LAK on r2SCAN geometries run on non-crystalline In-Zn oxide of metal composition In:Zn = 1:1, In atom (neighbours O at 2.09, 2.10, 2.15, 2.15 and 2.20 Å; nearest metal Zn at 2.99 Å; 2.35 Å from the defect) at an O vacancy (charge +2; the missing O was bonded to 4 In; nearest metals In at 2.2 Å, In at 2.3 Å, In at 2.4 Å, In at 2.8 Å and Zn at 3.2 Å) (remark: such values missed their lab check, which had only other elements; a learned potential made the glass) finished: quadrupole coupling C_Q of ¹¹⁵In = 332 MHz, field-gradient asymmetry η = 0.01
rev-vdW-DF2 run on H-doped Ru(10-11) (one substitutional dopant, site 4.4 Å below the surface), H sits at the side of the vacancy, whose formation is included (remark: this method missed its lab check on pure metals) finished: substitution energy (H taken from gaseous ½ H2, Ru returned to solid Ru) = 2.60 eV
DFT-r2SCAN run on monoclinic HfO2 (P21/c), Y(Hf)–Vac(O) center, on the O site with 3 Hf neighbours at a mean 2.08 Å, net spin 0 μB at charge -1 and 1 μB at charge -2 (remark: the pair isn't bound at some charges; one charge would lose its carrier to a band; such values missed their lab check) finished: relaxation energy (charge -1, from the geometry of charge -2) = 0.74 eV, Huang Rhys factor (charge -1, from the geometry of charge -2) = 18, effective phonon energy (charge -1, along the -1/-2 configuration coordinate) = 32 meV, effective phonon energy (charge -2, along the -1/-2 configuration coordinate) = 29 meV
rev-vdW-DF2 run on β-Si3N4(10-10) with 4.5 NH2/nm² and 4.5 NH/nm², band of the symmetric N-H stretch of hydrogen-bonded NH2 bonded to Si (6 modes per cell) at the reacting site before the step N-H* + HfCl4 → N-HfCl3* + HCl, 1.3 nm² cell (remark: not checked against measurements) finished: infrared intensity (per cell, field normal to the surface) = 13 km/mol
DFT-r2SCAN run on hexagonal La2O3 (P-3m1), interstitial O next to interstitial O, charge -2, at a 6-fold site of O, C1 symmetry, local vibrational mode: the 6th highest of 6, mostly of atoms other than the defect's O and O (remark: may lie within the host's longitudinal optical band) finished: share of the mode's kinetic energy (on an O 2.65 Å from the defect's O, the 4th highest in share of 4 such) = 0.02
DFT-HSE06 run on O atom in an interstitial position near the boundary between monoclinic HfO2(001) and amorphous SiO2, 0.3 Å into the monoclinic HfO2 from interface 2, bonded to 2 O at charge +2, bonded to 2 Hf + 1 Si at charge -2 (remark: one site in one model) finished: net spin moment (charge state -1) = 1 μB, length of the O atom's shortest bond, to Hf (charge state -1) = 2.070 Å, intrinsic atomic orbital (IAO) charge of the O atom (charge state -1) = -0.48 e, largest Hirshfeld spin of one atom, on O (charge state -1) = 0.73 μB
rev-vdW-DF2 run on pristine Ir(111), band of the rock of CH3 bonded to C (the 3rd highest in wavenumber of 3 such; 4 modes per cell) at the reacting site before the step ZnEt* → Zn* + Et* (earlier: ZnEt2 dissociates at its bond to Et), 1.0 nm² cell (remark: not checked against measurements) finished: infrared intensity (per cell, field normal to the surface) = 1.4 km/mol
PBE0-D3(BJ)/SMD//B3LYP-D4 run on wet-etch step in which H3PO4 in water breaks the Zr-O bond of the ZrO2 cluster model Zr(OH)3-OZr(OH)3, no further explicit waters, etchant at 1 mol/L, a path on which the metal first binds the new group (remark: this method missed its lab check; in ωB97M-V/SMD it lies below a neighboring minimum, so is no barrier from that side; includes the metal's uptake of water; the metal may hold too few waters; forms with a further bridge, which can be much lower, were left out) finished: Gibbs energy of the first transition state relative to the separated reactants (Zr-O forms, 25 °C) = -32.6 kJ/mol, Gibbs energy of the second transition state relative to the separated reactants (H transfer, 25 °C) = -34.1 kJ/mol
PW6B95-D3(BJ)//ωB97X-D3(BJ) run on the reactant complex of the gas-phase ligand exchange TiCpCl3 + Al(CH3)3 → Ti(CH3)Cl3 + Al(CH3)2Cp, singlet (remark: not checked against measurements) finished: enthalpy at 298 K relative to the separated reactants = -41.3 kJ/mol
r2SCAN-D4//ωB97X-D3(BJ) run on gas-phase oxygen transfer Ir(EtCp)(CO) + N2O → IrO(EtCp)(CO) + N2 (remark: the same calculation in ωB97M-V missed its lab check on transition metals' reaction enthalpies; strong spin-orbit coupling is left out) finished: reaction enthalpy at 298 K = -219.3 kJ/mol
DFT-r2SCAN run on In atom dissolved interstitially in amorphous Mo2C, relaxed from the largest voids, mean over sites (remark: a learned potential made the glass) finished: Bader charge of In (at rest) = 0.13 e, Bader volume of In (at rest) = 17.0 Å³, magnetic moment of In (at rest) = 0 μB, distance from In to its nearest atom (at rest) = 2.47 Å
r2SCAN+rVV10 run on low-cristobalite SiO2(101) (single-silanol coverage: 4.9 nm⁻²), band of the Si-O stretch of OH bonded to Si (one mode per cell) at the reacting site after the step La-O-H* + Hf(NMe2)4 → La-O-Hf(NMe2)3* + HNMe2 (earlier: LaCp3 binds at O-H and loses Cp as CpH, then H2O replaces the grafted group's Cp with OH, releasing CpH (twice)), 1.6 nm² cell (remark: such values missed their lab check in r2SCAN+rVV10; other bonds also changed, which the equation doesn't show; the product may have lower forms) finished: harmonic wavenumber = 897 cm-1, harmonic wavenumber with D in place of H = 897 cm-1